Calculations on SnSi3O8 (P3m1) with DFT (PBEsol) yield a calculated smallest direct gap of 3.212 eV. With DFT (PBEsol), we obtain for wurtzite MgTe (P6<sub>3</sub>mc, no. 186) ((11-20) in-plane biaxial strain of +2%, no out-of-plane cell relaxation) a calculated smallest direct gap of 2.165 eV. In the lab, unstrained MgTe (β, wurtzite, P63mc) shows a band gap of 3.49 eV (direct).